Crystal; Symmetry; System; Theory; Remark; Result
the gas-phase dissociation TiFCl3 → TiFCl2 + Cl; -; -; ωB97M-V//ωB97X-D3(BJ); not checked against measurements; 0 K bond dissociation energy 3.67 eV
bixbyite indium oxide; Ia-3; N–vacancy defect pair (N_O–V_In), charge +4, C1 symmetry, local vibrational mode: the 6th highest of 6 found about its light atoms, mostly of atoms other than the defect's N; r²SCAN; "its lab check passed, but had no case like this; further local modes may be missing"; Δω_harm (¹⁴N → ¹⁵N at the defect N) -1.4 cm⁻¹
bare Si(100), with buckled dimers (p(2×2)) versus amorphous Si3N4 with 4.3 NH2 and 4.3 NH per nm²; -; initial uptake of (tert-butyl)phosphine with no inhibitor, precursor at 10 Pa; transition-state theory on rev-vdW-DF2//r2SCAN+rVV10 (no better than guessing on published processes); "this method missed its lab check on sticking probabilities; first steps on ideal surfaces, not a film's selectivity; one patch of a glass that a learned potential made; the limits are for a further step that takes 1 s or no time; the slab has a lower form; this approach missed its lab check on selectivity; uptake on bare Si may be too low"; "decadic logarithm of the rate of uptake on adsorbate-free Si normalised to that on Si3N4 (lower bound, 400 °C) 11.5; decadic logarithm of the rate of uptake on adsorbate-free Si normalised to that on Si3N4 (lower bound, 500 °C) 9.6; decadic logarithm of the rate of uptake on adsorbate-free Si normalised to that on Si3N4 (lower bound, 600 °C) 8.6; log10 uptake rate ratio (bare Si/Si3N4, 400 °C, upper bound) 18.0; log10 uptake rate ratio (bare Si/Si3N4, 500 °C, upper bound) 16.4; log10 uptake rate ratio (bare Si/Si3N4, 600 °C, upper bound) 15.0"
copper disulfide; Pnnm; r2SCAN structure, axes c < a < b; r²SCAN; -; "product of bulk resistivity and electron mean free path for current along a, with constant mean free path 9.60 ×10⁻¹⁶ Ω m²; (ρ₀λ)_b, constant mean free path 15.0 ×10⁻¹⁶ Ω m²; ρλ along the c axis at constant λ 13.4 ×10⁻¹⁶ Ω m²; ρ×λ figure of merit (constant mean free path, from the isotropic average of the conductivity tensor) 12.2 ×10⁻¹⁶ Ω m²"
gas-phase dissociative electron attachment e⁻ + MoCp(CO)(NO) → MoCp(CO) + NO⁻; -; -; B2GP-PLYP-D3(BJ)//ωB97X-D3(BJ); "not checked against measurements; a ground state's spin is unsure; spin-contaminated"; minimum energy thermochemically required for the reaction at 0 K 3.84 eV
elementary step CH3CHCHC* + * → CH2CHCHC* + H* on NbSi2(10-12) with Si termination; -; -; rev-vdW-DF2; this method missed its lab check; ETS − EIS, with the adsorbed reactant as initial state 1.32 eV
aqueous conversion of [Cd(NO3)2(H2O)4] (pentagonal bipyramidal, singlet, ligand bound by 3 O) to [Cd(NO3)2(H2O)3] (pentagonal bipyramidal, singlet, ligand bound by 4 O); -; "balanced by liquid water; ligand, in any protonation state: nitrate"; PBE0-D3(BJ)/SMD//B3LYP-D4 with no outer waters; not checked against measurements; ΔG° at 25 °C -3.1 kJ mol⁻¹
gaseous GeH2F2; -; name: difluorogermane; r2SCAN-D4//ωB97X-D3(BJ); this method's mean absolute error is over its lab check's limit; IE_v 12.31 eV
the reaction CH2CH* → CH2C* + H* on Al-terminated θ-CuAl2(001); -; -; r2SCAN+rVV10//rev-vdW-DF2; not checked against measurements; reaction energy with each species adsorbed separately 0.95 eV
pristine CoSi2(111) terminated by a complete Si–Co–Si triple layer; -; "surface Si atom (bonded to 3 Co and 2 Si, and to N of the adsorbate; level with the adsorbate-free surface's top heavy atom) beside reacted SiH(NMe2)3 (split into C6H18N3Si (on Co and Si) and H (on Co)), coverage 0.91 per nm²"; r2SCAN ΔSCF on r2SCAN+rVV10 geometries; "its lab check passed, but had no case like this; other products may be lower"; "Si 2p3/2 binding energy (referenced to the Fermi level, calibrated to one measured line) 99.54 eV; binding energy offset of the silicon 2p3/2 photoemission peak from the substrate's own peak 0.15 eV; initial-state Si 2p3/2 chemical shift referenced to the substrate signal 0.18 eV; relaxation contribution to the Si 2p3/2 chemical shift with respect to the substrate peak -0.03 eV"
gaseous InEt2(hmds); -; name: (bis(trimethylsilyl)amido)diethylindium (INCA-1); PBE0-D3(BJ)//ωB97X-D3(BJ); not checked against measurements; "IE_v 7.54 eV; adiabatic ionization energy 7.19 eV; adiabatic electron affinity (EA_a) 0.65 eV; vertical photodetachment energy of the anion 1.61 eV"
Al ad-cluster of 3 atoms on Cu(100); -; lowest form found, unreacted with the surface; GGA-PBEsol; the same calculation in r2SCAN+rVV10 missed its lab check; "cluster binding energy per atom vs. separated adatoms on the surface (positive = bound) 0.12 eV; energy to remove one atom from the cluster as an isolated adatom 0.23 eV; excess energy per atom relative to the bulk metal -0.16 eV; cohesive energy per atom of the adsorbed cluster, including its bonding to the surface, vs. free atoms (positive = bound) 3.96 eV"
anatase (titanium dioxide); -; Al at the Ti position, charge -1; r²SCAN; -; "⟨q_Bader⟩ over 6 O atoms at 1.9 Å from the defect centre -1.26 e; ⟨q_Bader⟩ over 4 Ti atoms at 3.0 Å from the defect centre 2.32 e; ⟨q_Bader⟩ over 4 Ti atoms at 3.7 Å from the defect centre 2.32 e; Q_O (Bader, single atom at r = 3.9 Å from the defect centre) -1.17 e"
GaN(11-20) clean surface; -; reaction Zn (adatom) + Ga (top layer) → Zn (top layer) + Ga (adatom) (an adatom's exchange into the top layer), 1.14 nm² cell; r2SCAN+rVV10; -; "zero-point correction to the activation barrier -0.04 eV; ZPE correction to the reaction energy -0.01 eV"
2H-WS2:As (P63/mmc, [As] = 7.7×10²⁰ cm⁻³, 2.08% of S sites); -; bulk layered crystal, periodic array of neutral dopants, at the undoped r2SCAN+rVV10 lattice, no spin-orbit coupling; TASK on r2SCAN+rVV10 geometries; the same calculation in HSE06 missed its lab check; "computed hole-induced band gap change in the pristine host (jellium model, equal carrier density) 0.005 eV; optical effective mass of the undoped host with the same number of holes in a jellium background 0.761 mₑ; unscreened plasma energy of the undoped host at the same hole concentration with a jellium background 1.18 eV"
formation of [Ru(NO3)(H2O)5]²⁺ from [Ru(H2O)6]³⁺ and NO3⁻ in aqueous solution with release of H2O; -; ligand, in any protonation state: nitrate; ωB97M-V/C-PCM//B3LYP-D4 with no outer waters; the same calculation in ωB97M-V/SMD missed its lab check; log stability constant (log₁₀ K) at 25 °C 12.5
bond scission of adsorbed CH3CHCHC that gives CH2CHCHC* and H* on tungsten (110); -; -; rev-vdW-DF2; this method missed its lab check; ETS − EIS, with the adsorbed reactant as initial state 0.48 eV
gas-phase dissociation ZnEt(SH) → ZnEt + SH; -; -; PBE0-D3(BJ)//ωB97X-D3(BJ); not checked against measurements; 0 K bond dissociation energy 3.59 eV
silica; P3121; α-quartz structure, in biaxial tension in (10-10), equal strains in the plane, free along its normal; r²SCAN; -; "average in-plane true stress at 6.2% biaxial strain 7.70 GPa; average in-plane true stress at 6.5% biaxial strain 8.21 GPa; average in-plane true stress at 7% biaxial strain 9.32 GPa; average in-plane true stress at 8% biaxial strain 11.4 GPa; average in-plane true stress at 10% biaxial strain 15.5 GPa; average in-plane true stress at 12% biaxial strain 19.4 GPa"
interstitial O in non-crystalline In-Zn oxide of metal ratio In:Zn = 1:3; -; at a site where it rests at charge 0 as a peroxide ion, with O bonded to Zn at 1.98 Å, Zn at 2.04 Å, Zn at 2.42 Å, and O bonded to Zn at 1.98 Å, Zn at 2.04 Å; HSE06 (relaxed in HSE06); "a learned potential made the glass; not checked against measurements, and a related check on crystals missed; one site in one model"; correlation energy U including structural relaxation -1.13 eV
monoclinic hafnium oxide; -; C–Si defect pair (C_O–Si_Hf), charge +1, spin 1/2, on the O site with 4 Hf at a mean 2.20 Å, about C1 symmetry, nucleus: Hf with 7 O at 2.02 to 2.30 Å, 3.19 Å from the atom with the most spin; HSE; "this charge is never the stable one; the isotropic part lacks core polarization"; "A_iso(¹⁷⁷Hf) 14.7 MHz; axial part (A∥ − A_iso)/2 of the ¹⁷⁷Hf hyperfine tensor 1.10 MHz"
acid hydrolysis of the Ta–N bond by aqueous H3O⁺ in the TaO(OH)2-NHTaO(OH)2 cluster model of an oxidized tantalum nitride surface; -; 3 further explicit waters, etchant at 1 mol/L, hydrolysis; r2SCAN-D4/SMD//B3LYP-D4; "this method missed its lab check; the change with temperature is unreliable; the metal has fewer neighbors than in many solids, so may react far more easily than its film; the metal may hold too few waters; ωB97M-V's barriers on metals are below measured ones; forms with a further bridge, which can be much lower, were left out"; "common logarithm of the transition-state theory (TST) rate per bond per second in 1 molar etchant at 80 °C 6.9; common logarithm of the transition-state theory (TST) rate per bond per second in 1 molar etchant at 160 °C 8.1"
elementary step AlH(CH3)2* + TiBr4* → AlH(CH3)2Br* + TiBr3* on the Al-terminated (110) surface of γ-TiAl; -; -; rev-vdW-DF2; "this method puts whole depositions too far uphill; a bond is so stretched that an adsorbate may be little more than its pieces"; reaction energy with each species adsorbed separately 0.22 eV
otherwise H-passivated 4H-SiC(000-1) surface with bilayer-high steps; -; reaction NH3(g) → NH2* + H* (dissociative adsorption) at two neighbouring atoms of a step's edge (bare Si and bare Si), 2.62 nm² cell; rev-vdW-DF2//r2SCAN+rVV10; "not checked against measurements; a structure isn't fully relaxed; its electronic state is in doubt"; "E_ads before reaction (negative = bound) -1.27 eV; reaction energy ΔE, separated reactants → product -3.41 eV"